Calculated properties

- D022 TiAl3 [I4/mmm], +1.6% uniaxial strain along [001], other dimensions held: r2SCAN min. optical phonon freq. at Γ (imag. as negative) 198.2 1/cm
- NiCuAl2 [R3m]: PBEsol elastic stiffness constant C33 258.6 GPa, elastic stiffness constant C44 59.93 GPa, Poisson's ratio (Voigt–Reuss–Hill average) 0.310, longitudinal wave speed cL in a polycrystal 5.938 km/s, transverse wave speed cT in a polycrystalline solid 3.117 km/s, ΘD (elastic) 440.6 K
- WTaN2 [No. 156], on the lattice of WMoN2: r2SCAN mean nearest-neighbour distance 1.963 Å, average distance from the Ta site to its 4 nearest neighbors 2.046 Å
- Ga2AlAs3 [No. 119], +2.25% uniaxial strain along [100]: PBEsol min. optical phonon freq. at Γ (imag. as negative) 71.34 1/cm, κl,avg (300 K) 27.79 W/m-K, lattice contribution to the thermal conductivity normal to the c axis at 300 K 31.27 W/m-K, average κL at 300 K (isotopically pure) 28.16 W/m-K